Calculated properties

At the r2SCAN level, tetragonal Al6WNb (#123) shows a formation energy per atom of -0.31 eV atom⁻¹.